Simulation summary

HSE gives β-ZrSi (Cmcm) (-1.2% uniaxial strain along [010]) (remark: without LO-TO splitting) a highest optical phonon frequency at Γ of 406 cm^-1. GGA-PBEsol predicts that HfZnNi (I4mm) has a bulk modulus of 148 GPa. B3LYP gives ordered Ta0.25Nb0.75As (C2) a cell volume per atom of 18.0 Å³/atom. DFT-LDA predicts that Sc2YAl2N5 (R3m) has a cell volume per atom of 10.4 Å³/atom.